SrMg2PtGe [I4mm]; r2SCAN; unscreened Drude plasma energy: 4.49 eV; minimum unscreened plasma energy over polarizations: 3.32 eV; energy of the lowest plasmon mode: 11.40 eV; plasmonic figure of merit −ε′/ε″ at 633 nm: 0.05; solar absorptance of an opaque sample: 45 %; luminous transmittance of a 10 nm thick film: 29 %
triclinic Pd6AuH3 [P1, triclinic]; r2SCAN; unscreened Drude plasma energy: 4.98 eV; minimum unscreened plasma energy over polarizations: 4.80 eV; plasmonic figure of merit −ε′/ε″ at 633 nm: 0.47; solar absorptance of an opaque sample: 34 %; luminous transmittance of a 10 nm thick film: 27 %; energy width ΔE of the hyperbolic window: 0.00 eV
orthorhombic La3Ga2Ge3 [Cmcm, orthorhombic]; r2SCAN; unscreened Drude plasma energy: 2.83 eV; minimum unscreened plasma energy over polarizations: 2.60 eV; energy of the lowest plasmon mode: 13.67 eV; solar absorptance of an opaque sample: 48 %; luminous transmittance of a 10 nm thick film: 23 %; energy width ΔE of the hyperbolic window: 0.00 eV
monoclinic Pd4Cu5Au2 [C2/m, monoclinic]; r2SCAN; unscreened Drude plasma energy: 5.65 eV; minimum unscreened plasma energy over polarizations: 5.18 eV; plasmonic figure of merit −ε′/ε″ at 633 nm: 0.55; solar absorptance of an opaque sample: 33 %; luminous transmittance of a 10 nm thick film: 28 %; energy width ΔE of the hyperbolic window: 0.00 eV
orthorhombic Sr4Ag3Au [Pmm2, orthorhombic]; r2SCAN; unscreened Drude plasma energy: 4.16 eV; minimum unscreened plasma energy over polarizations: 3.44 eV; plasmonic figure of merit −ε′/ε″ at 633 nm: 0.72; solar absorptance of an opaque sample: 36 %; luminous transmittance of a 10 nm thick film: 44 %; average imaginary part of the interband relative permittivity (800–2500 nm): 25
rhombohedral Cu6Au [R-3m, rhombohedral]; r2SCAN; unscreened Drude plasma energy: 8.35 eV; plasmonic figure of merit −ε′/ε″ at 633 nm: 1.6; solar absorptance of an opaque sample: 19 %; luminous transmittance of a 10 nm thick film: 40 %; energy width ΔE of the hyperbolic window: 0.00 eV; average imaginary part of the interband relative permittivity (800–2500 nm): 7.7
Pd2PtCu2Au2 [C2/m]; r2SCAN; unscreened Drude plasma energy: 4.25 eV; minimum unscreened plasma energy over polarizations: 4.14 eV; plasmonic figure of merit −ε′/ε″ at 633 nm: 0.59; solar absorptance of an opaque sample: 32 %; luminous transmittance of a 10 nm thick film: 26 %; energy width ΔE of the hyperbolic window: 0.00 eV
orthorhombic Eu2SiN3 [Cmce, orthorhombic]; r2SCAN; unscreened Drude plasma energy: 1.00 eV; minimum unscreened plasma energy over polarizations: 0.69 eV; solar absorptance of an opaque sample: 80 %; luminous transmittance of a 10 nm thick film: 72 %; energy width ΔE of the hyperbolic window: 0.00 eV; average imaginary part of the interband relative permittivity (800–2500 nm): 2.1
orthorhombic ThReB4 [Cmmm, orthorhombic]; r2SCAN; unscreened Drude plasma energy: 3.06 eV; minimum unscreened plasma energy over polarizations: 2.54 eV; energy of the lowest plasmon mode: 20.21 eV; solar absorptance of an opaque sample: 55 %; luminous transmittance of a 10 nm thick film: 32 %; energy width ΔE of the hyperbolic window: 0.00 eV
orthorhombic ordered Hf0.5Zr1.5Ir [Pmc21, orthorhombic]; r2SCAN; unscreened Drude plasma energy: 3.09 eV; minimum unscreened plasma energy over polarizations: 2.71 eV; energy of the lowest plasmon mode: 14.58 eV; solar absorptance of an opaque sample: 48 %; luminous transmittance of a 10 nm thick film: 25 %; energy width ΔE of the hyperbolic window: 0.00 eV
La2RuAgC [P4/mmm]; r2SCAN; unscreened Drude plasma energy: 4.27 eV; minimum unscreened plasma energy over polarizations: 3.65 eV; energy of the lowest plasmon mode: 7.91 eV; plasmonic figure of merit −ε′/ε″ at 633 nm: 0.29; solar absorptance of an opaque sample: 46 %; luminous transmittance of a 10 nm thick film: 33 %
tetragonal Hf4IrAs [P4/mcc, tetragonal]; r2SCAN; unscreened Drude plasma energy: 2.80 eV; minimum unscreened plasma energy over polarizations: 2.12 eV; energy of the lowest plasmon mode: 16.33 eV; plasmonic figure of merit −ε′/ε″ at 633 nm: 0.07; solar absorptance of an opaque sample: 44 %; luminous transmittance of a 10 nm thick film: 28 %
tetragonal Sr2PdAu3Zn4 [P-4m2, tetragonal]; r2SCAN; unscreened Drude plasma energy: 5.00 eV; minimum unscreened plasma energy over polarizations: 3.76 eV; energy of the lowest plasmon mode: 8.69 eV; plasmonic figure of merit −ε′/ε″ at 633 nm: 0.99; solar absorptance of an opaque sample: 27 %; luminous transmittance of a 10 nm thick film: 33 %
NbAuGaAl [Pmmm]; r2SCAN; unscreened Drude plasma energy: 4.60 eV; minimum unscreened plasma energy over polarizations: 4.41 eV; energy of the lowest plasmon mode: 17.04 eV; solar absorptance of an opaque sample: 51 %; luminous transmittance of a 10 nm thick film: 25 %; energy width ΔE of the hyperbolic window: 0.00 eV
Y2Ir5B4 [Fmmm]; r2SCAN; unscreened Drude plasma energy: 3.15 eV; minimum unscreened plasma energy over polarizations: 2.70 eV; energy of the lowest plasmon mode: 17.38 eV; solar absorptance of an opaque sample: 50 %; luminous transmittance of a 10 nm thick film: 22 %; energy width ΔE of the hyperbolic window: 0.13 eV
tetragonal BaSr2Pd2 [P4/mbm, tetragonal]; r2SCAN; unscreened Drude plasma energy: 1.98 eV; minimum unscreened plasma energy over polarizations: 1.68 eV; energy of the lowest plasmon mode: 6.62 eV; plasmonic figure of merit −ε′/ε″ at 633 nm: 0.00; solar absorptance of an opaque sample: 47 %; luminous transmittance of a 10 nm thick film: 34 %
tetragonal ordered Zr1.5Ti0.5Rh [P4mm, tetragonal]; r2SCAN; unscreened Drude plasma energy: 3.70 eV; minimum unscreened plasma energy over polarizations: 3.02 eV; energy of the lowest plasmon mode: 11.98 eV; plasmonic figure of merit −ε′/ε″ at 633 nm: 0.05; solar absorptance of an opaque sample: 39 %; luminous transmittance of a 10 nm thick film: 17 %
rhombohedral Y8Bi3Te4Se [R-3m, rhombohedral]; r²SCAN+rVV10; unscreened Drude plasma energy: 3.19 eV; minimum unscreened plasma energy over polarizations: 3.11 eV; energy of the lowest plasmon mode: 15.56 eV; solar absorptance of an opaque sample: 58 %; luminous transmittance of a 10 nm thick film: 51 %; energy width ΔE of the hyperbolic window: 0.00 eV
tetragonal ZrTi2Ir3 [P4/mmm, tetragonal]; r2SCAN; unscreened Drude plasma energy: 3.71 eV; minimum unscreened plasma energy over polarizations: 2.14 eV; energy of the lowest plasmon mode: 13.10 eV; solar absorptance of an opaque sample: 42 %; luminous transmittance of a 10 nm thick film: 14 %; energy width ΔE of the hyperbolic window: 0.00 eV
tetragonal Ba2AgZn4In3 [P-4m2, tetragonal]; r2SCAN; unscreened Drude plasma energy: 4.14 eV; minimum unscreened plasma energy over polarizations: 3.20 eV; energy of the lowest plasmon mode: 10.23 eV; plasmonic figure of merit −ε′/ε″ at 633 nm: 0.40; solar absorptance of an opaque sample: 37 %; luminous transmittance of a 10 nm thick film: 26 %
trigonal Au4In3Sn3 [P3m1, trigonal]; r2SCAN; unscreened Drude plasma energy: 5.57 eV; minimum unscreened plasma energy over polarizations: 4.34 eV; energy of the lowest plasmon mode: 11.97 eV; plasmonic figure of merit −ε′/ε″ at 633 nm: 1.0; solar absorptance of an opaque sample: 23 %; luminous transmittance of a 10 nm thick film: 17 %
monoclinic HfPd2Au2 [C2/m, monoclinic]; r2SCAN; unscreened Drude plasma energy: 4.16 eV; minimum unscreened plasma energy over polarizations: 3.60 eV; energy of the lowest plasmon mode: 11.36 eV; solar absorptance of an opaque sample: 47 %; luminous transmittance of a 10 nm thick film: 20 %; energy width ΔE of the hyperbolic window: 0.00 eV
tetragonal Ca2MgZn3Ge4 [P-4m2, tetragonal]; r2SCAN; unscreened Drude plasma energy: 4.90 eV; minimum unscreened plasma energy over polarizations: 1.42 eV; energy of the lowest plasmon mode: 13.89 eV; solar absorptance of an opaque sample: 45 %; luminous transmittance of a 10 nm thick film: 22 %; energy width ΔE of the hyperbolic window: 0.80 eV
tetragonal Sc2ZnAl9 [P4/mmm, tetragonal]; r2SCAN; unscreened Drude plasma energy: 5.41 eV; minimum unscreened plasma energy over polarizations: 4.17 eV; energy of the lowest plasmon mode: 15.50 eV; plasmonic figure of merit −ε′/ε″ at 633 nm: 0.45; solar absorptance of an opaque sample: 29 %; luminous transmittance of a 10 nm thick film: 11 %
orthorhombic Y3In5 [Cmcm, orthorhombic]; r2SCAN; unscreened Drude plasma energy: 3.24 eV; minimum unscreened plasma energy over polarizations: 2.79 eV; energy of the lowest plasmon mode: 12.44 eV; plasmonic figure of merit −ε′/ε″ at 633 nm: 0.12; solar absorptance of an opaque sample: 41 %; luminous transmittance of a 10 nm thick film: 25 %
tetragonal Mg2Pd5GeSi2 [P4/mbm, tetragonal]; r2SCAN; unscreened Drude plasma energy: 3.91 eV; minimum unscreened plasma energy over polarizations: 3.69 eV; energy of the lowest plasmon mode: 12.62 eV; plasmonic figure of merit −ε′/ε″ at 633 nm: 0.65; solar absorptance of an opaque sample: 35 %; luminous transmittance of a 10 nm thick film: 35 %
monoclinic MoNiB [P21/m, monoclinic]; r2SCAN; unscreened Drude plasma energy: 2.28 eV; minimum unscreened plasma energy over polarizations: 2.07 eV; energy of the lowest plasmon mode: 23.33 eV; solar absorptance of an opaque sample: 41 %; luminous transmittance of a 10 nm thick film: 15 %; energy width ΔE of the hyperbolic window: 0.00 eV
tetragonal V3B2 [P4/mbm, tetragonal]; r2SCAN; unscreened Drude plasma energy: 4.08 eV; minimum unscreened plasma energy over polarizations: 3.66 eV; energy of the lowest plasmon mode: 12.69 eV; solar absorptance of an opaque sample: 42 %; luminous transmittance of a 10 nm thick film: 21 %; energy width ΔE of the hyperbolic window: 0.00 eV
orthorhombic Sr2Cu3In [Fmmm, orthorhombic]; r2SCAN; unscreened Drude plasma energy: 4.11 eV; minimum unscreened plasma energy over polarizations: 2.30 eV; energy of the lowest plasmon mode: 6.03 eV; plasmonic figure of merit −ε′/ε″ at 633 nm: 1.3; solar absorptance of an opaque sample: 33 %; luminous transmittance of a 10 nm thick film: 46 %
tetragonal Sr4LaTe5 [I4/mmm, tetragonal]; r²SCAN+rVV10; unscreened Drude plasma energy: 2.04 eV; minimum unscreened plasma energy over polarizations: 0.70 eV; energy of the lowest plasmon mode: 0.94 eV; interband transition threshold: 1.14 eV; width of the transparency window above the plasmon: 0.21 eV; solar absorptance of an opaque sample: 78 %
tetragonal Zr4CuP [P4/mcc, tetragonal]; r2SCAN; unscreened Drude plasma energy: 3.06 eV; minimum unscreened plasma energy over polarizations: 2.63 eV; energy of the lowest plasmon mode: 16.88 eV; plasmonic figure of merit −ε′/ε″ at 633 nm: 0.12; solar absorptance of an opaque sample: 39 %; luminous transmittance of a 10 nm thick film: 22 %
monoclinic Ti4IrAl [C2/m, monoclinic]; r2SCAN; unscreened Drude plasma energy: 3.17 eV; minimum unscreened plasma energy over polarizations: 2.19 eV; energy of the lowest plasmon mode: 16.00 eV; solar absorptance of an opaque sample: 42 %; luminous transmittance of a 10 nm thick film: 17 %; energy width ΔE of the hyperbolic window: 0.00 eV